{"formula": "SrMgPd2Ga", "sg": "I-4m2", "case": "(100) surface, 8.4 Å film", "xc": "HISS+SOC", "remark": "doubtful", "density of states within about 0.2 eV of the Fermi level [states/eV per atom]": 0.431}
{"formula": "MnFe3Co2", "sg": "Cmmm", "xc": "DFT (LDA)", "density of states within about 0.2 eV of the Fermi level [states/eV per atom]": 0.929, "spin polarisation near the Fermi level [%]": 33.70, "largest spin moment on one atom [μB]": 2.504}
{"formula": "Nb4WMo5 (110)", "sg": "P4/mmm", "case": "t_film = 4.5 Å", "xc": "r²SCAN+SOC", "remark": "doubtful", "density of states within about 0.2 eV of the Fermi level [states/eV per atom]": 1.393}
{"formula": "Ir4Ni5", "sg": "I4/mmm", "xc": "r²SCAN+rVV10", "density of states within about 0.2 eV of the Fermi level [states/eV per atom]": 1.433}
{"formula": "MgMnCu2S4", "sg": "I-42m", "xc": "r²SCAN+rVV10", "density of states within about 0.2 eV of the Fermi level [states/eV per atom]": 0.357, "spin polarisation near the Fermi level [%]": 98.11, "largest spin moment on one atom [μB]": 3.752}
{"formula": "Sc2Pd3Al (10-10)", "sg": "P-3m1", "case": "t_film = 3.9 Å", "xc": "r²SCAN+D3(BJ)", "density of states within about 0.2 eV of the Fermi level [states/eV per atom]": 0.691}
{"formula": "Zr2SbP (11-20)", "sg": "P63/mmc", "case": "t_film = 7.6 Å", "xc": "DFT (r2SCAN)", "density of states within about 0.2 eV of the Fermi level [states/eV per atom]": 0.551}
{"formula": "Au2SnBi", "sg": "Pmmn", "case": "(100) surface, 8.8 Å film", "xc": "WC", "remark": "doubtful", "density of states within about 0.2 eV of the Fermi level [states/eV per atom]": 0.463}